Calculations on trigonal Ti$_6$N [P$\bar{3}$1m, #162] with PBEsol yield a lowest optical phonon frequency at Γ (imaginary shown as negative) of 158.3 cm-1.
Calculations on hexagonal LiI [P6$_3$/mmc, #194] with r2SCAN (remark: doubtful: two programs disagree under PBEsol) yield a lowest optical phonon frequency at Γ (imaginary shown as negative) of -114.2 cm-1.
Calculations on monoclinic Ta$_3$VC$_2$ [Pm, #6] with PET-OMAD-S (machine-learned potential) yield a lowest optical phonon frequency at Γ (imaginary shown as negative) of 129.9 cm-1.
Calculations on tetragonal Rb$_2$AuH$_5$ [I4mm, #107] (biaxially strained by +2.4% in the (001) plane) with r2SCAN yield a lowest optical phonon frequency at Γ (imaginary shown as negative) of 61.34 cm-1.
Calculations on Ni3ZnC [Pm-3m] (-0.8% biaxial strain in the (001) plane) with r2SCAN yield a lowest optical phonon frequency at Γ (imaginary shown as negative) of 145.3 cm-1.
Calculations on rhombohedral SrNiLiGa [R3m, #160] with MACE-MPA-0 (machine-learned potential) yield a lowest optical phonon frequency at Γ (imaginary shown as negative) of 69.49 cm-1.
With PBEsol, we obtain for Ba3Au2Zn2As4 [P-3m1] (-1.5% uniaxial strain along [1-100]) a lowest optical phonon frequency at Γ (imaginary shown as negative) of 31.53 cm-1.
Calculations on TiV2Ru [F-43m] (at 3 GPa) with r2SCAN yield a lowest optical phonon frequency at Γ (imaginary shown as negative) of 224.8 cm-1.
Calculations on rhombohedral Al$_4$N$_3$As [R$\bar{3}$m, #166] with HSE06 yield a lowest optical phonon frequency at Γ (imaginary shown as negative) of -150.1 cm-1.
With r2SCAN, we obtain for HfSn3O8 [C222] a lowest optical phonon frequency at Γ (imaginary shown as negative) of 105.9 cm-1, a lattice thermal conductivity at room temperature, averaged over x, y and z of 18.07 W m-1 K-1 and a κ$_l$,avg (300 K, no isotope scattering) of 18.34 W m-1 K-1.
With HSE12, we obtain for tetragonal Ru$_2$NiAl$_3$ [P4/mmm, #123] a lowest optical phonon frequency at Γ (imaginary shown as negative) of 124.0 cm-1.
Calculations on Nb2O5 [C2/m] with r2SCAN (remark: doubtful: a label or description may not fit the structure that was computed) yield a lowest optical phonon frequency at Γ (imaginary shown as negative) of 85.20 cm-1.
Calculations on monoclinic BiAsSe [C2/m, #12] (at p = 0.5 GPa) with r2SCAN+D3(BJ) yield a lowest optical phonon frequency at Γ (imaginary shown as negative) of -30.22 cm-1.
With r2SCAN, we obtain for triclinic MgCdGe$_2$P$_3$As [P1, #1] (uniaxial [010] strain of +3%) a lowest optical phonon frequency at Γ (imaginary shown as negative) of 74.64 cm-1, a mean clamped-ion dielectric constant of 10.10 and a zero-frequency electronic refractive index (directional average) of 3.178.
Calculations on CaRu2P2 [I4/mmm] with BEEF-vdW yield a lowest optical phonon frequency at Γ (imaginary shown as negative) of 152.2 cm-1.
Calculations on orthorhombic TiWPtAl$_3$ [Amm2, #38] with PET-MAD-S 1.6 (machine-learned potential) yield a lowest optical phonon frequency at Γ (imaginary shown as negative) of 89.83 cm-1.
Calculations on monoclinic SrRu$_2$S$_4$O$_2$ [C2, #5] (under biaxial strain of +2% in the (001) plane, other dimensions fixed) with MACE-MPA-0 (machine-learned potential) (remark: doubtful: it relaxed to a cell whose proportions differ from the given one's by over 8%) yield a lowest optical phonon frequency at Γ (imaginary shown as negative) of -51.77 cm-1.
With MACE-MPA-0 (machine-learned potential), we obtain for In2CuGa3O6 [C2/m] a lowest optical phonon frequency at Γ (imaginary shown as negative) of 56.12 cm-1.
With PBEsol, we obtain for orthorhombic NaNCO [Cmcm, #63] a lowest optical phonon frequency at Γ (imaginary shown as negative) of 80.86 cm-1, a mean clamped-ion dielectric constant of 2.379 and a zero-frequency electronic refractive index (directional average) of 1.542.
With PET-OMat-S (machine-learned potential), we obtain for trigonal Rh$_3$Zn$_2$Sb [P$\bar{3}$m1, #164] (uniaxial [11$\bar{2}$0] strain of +1%) a lowest optical phonon frequency at Γ (imaginary shown as negative) of 97.91 cm-1.
With r2SCAN, we obtain for chalcopyrite AgInSe$_2$ (under biaxial strain of +1.5% in the (110) plane, other dimensions fixed) a lowest optical phonon frequency at Γ (imaginary shown as negative) of 28.88 cm-1.
With PBEsol, we obtain for monoclinic Ag$_3$SiF$_7$ [Cm, #8] (biaxially strained by +4.5% in the (100) plane) a lowest optical phonon frequency at Γ (imaginary shown as negative) of 32.23 cm-1.
Calculations on tetragonal GaAl$_2$P$_2$As [I$\bar{4}$m2, #119] (uniaxial [110] strain of +4.5%) with r2SCAN yield a lowest optical phonon frequency at Γ (imaginary shown as negative) of 101.8 cm-1, a lattice thermal conductivity at room temperature, averaged over x, y and z of 44.46 W m-1 K-1, a κ$_L$ perpendicular to c at room temperature of 51.82 W m-1 K-1 and a κ$_l$,avg (300 K, no isotope scattering) of 45.65 W m-1 K-1.
Calculations on MAX-phase Nb$_2$GaC (biaxially strained by +0.8% in the (10$\bar{1}$0) plane) with r2SCAN yield a lowest optical phonon frequency at Γ (imaginary shown as negative) of 80.80 cm-1.
Calculations on rhombohedral ZrV$_2$C$_2$ [R$\bar{3}$m, #166] with PET-MAD-S 1.6 (machine-learned potential) yield a lowest optical phonon frequency at Γ (imaginary shown as negative) of 129.9 cm-1.
Calculations on InNbO4 [Cmcm] with r2SCAN yield a lowest optical phonon frequency at Γ (imaginary shown as negative) of 110.9 cm-1, a lattice thermal conductivity at room temperature, averaged over x, y and z of 10.06 W m-1 K-1 and a κ$_l$,avg (300 K, no isotope scattering) of 10.07 W m-1 K-1.
With rVV10, we obtain for monoclinic MgCd$_2$Cl$_6$ [C2/m, #12] a lowest optical phonon frequency at Γ (imaginary shown as negative) of 37.91 cm-1.
Calculations on tetragonal SrHN [I4mm, #107] with WC yield a lowest optical phonon frequency at Γ (imaginary shown as negative) of 220.3 cm-1.
Calculations on hexagonal Ba$_3$Y [P$\bar{6}$m2, #187] with r2SCAN yield a lowest optical phonon frequency at Γ (imaginary shown as negative) of 17.31 cm-1.
Calculations on LaNbO4 [P2/c] (on the lattice of LuNbO4) with r2SCAN+D3(BJ)-ATM yield a lowest optical phonon frequency at Γ (imaginary shown as negative) of 96.19 cm-1, a mean clamped-ion dielectric constant of 4.913 and a zero-frequency electronic refractive index (directional average) of 2.216. Experimentally, unstrained LaNbO4 (C2/c) has a refractive index of 2.105 (at 589 nm, middle principal value).
With HISS, we obtain for tetragonal TaZnGaAl [I$\bar{4}$m2, #119] a lowest optical phonon frequency at Γ (imaginary shown as negative) of 119.3 cm-1.
With r2SCAN, we obtain for SrAg5 [F-43m] (at 2 GPa) a lowest optical phonon frequency at Γ (imaginary shown as negative) of 54.67 cm-1.